Calculations on DyPt2Ga in Pnma with DFT-PBE yield an atomic volume of 18.5 Å3/atom.

Calculations on CsLi2TaS4 in Ama2 with DFT-PBE yield an atomic volume of 30.2 Å3/atom.

With DFT-HSE06, we obtain for CsNaTe in P4/nmm an atomic volume of 40.7 Å3/atom.

With DFT-PBE, we obtain for NbON in Pmmn a ΔH_f of -1.63 eV per atom.